Simulation summary

Task: estimate the HSE06-D3(BJ)//r2SCAN+rVV10 with a ωB97M-V cluster correction result for the etch step (*O)3SiF + HF(g) + NH3(g) → (*O)2SiF2 + *OH + NH3(g) (HF breaking the Si-O back bond, with NH3 as the proton's relay) on fluorine-covered α-cristobalite SiO2(101) at 4.9 F atoms/nm² (lateral cell size: 1.63 nm²) (remark: r2SCAN+rVV10 missed its lab check on barriers; a higher saddle may lie on the way; the saddle covers only a later part of the step).
Answer: ΔE‡ relative to the adsorbed reactants 0.76 eV, ΔETS vs. isolated reactants -0.20 eV and overall barrier height (greatest energy of any state above any preceding one, desorption steps included) 0.76 eV